Computed values

| crystal | space group | case | functional | remark | defect formation enthalpy ΔHf [eV] |
|---|---|---|---|---|---|
| ordered Al0.5Ga0.5P | P3m1, no. 156 | neutral phosphorus vacancy defect (next to 1 Al and 3 Ga), 32-atom supercell, referenced to the pure elements | DFT-PBE | doubtful | 3.26 |